Simulation summary

| Compound | Space group | Method | Phonon free energy at 50 K [meV/atom] | Phonon free energy at 100 K [meV/atom] | Phonon free energy at 200 K [meV/atom] | Phonon free energy at 298 K [meV/atom] | Phonon free energy at 600 K [meV/atom] | Phonon free energy at 1000 K [meV/atom] |
|---|---|---|---|---|---|---|---|---|
| h-MnInO₃ | P6₃cm | r²SCAN+U | 64 | 63 | 54 | 38 | -48 | -217 |
| monoclinic BaGe(AsO₄)₂ | C2/m | r²SCAN | 75 | 73 | 63 | 47 | -39 | -206 |
| monoclinic Sc₄SeS₅ | C2/m | r²SCAN | 39 | 37 | 23 | -2 | -118 | -330 |
| monoclinic RhSnS | P2₁/c | r²SCAN | 38 | 35 | 20 | -5 | -125 | -342 |
| MgB2C2 | Cmce | r²SCAN | 124 | 123 | 120 | 113 | 66 | -43 |
| Li2VO2(PO4) | Pna21 | r²SCAN | 87 | 86 | 79 | 67 | -5 | -152 |
| triclinic BaVO₃ | P1 | r²SCAN+U | 59 | 57 | 46 | 28 | -67 | -249 |
| rhombohedral Sr₆YCr(BO₃)₆ | R3̄ | r²SCAN+U | 88 | 87 | 78 | 62 | -18 | -175 |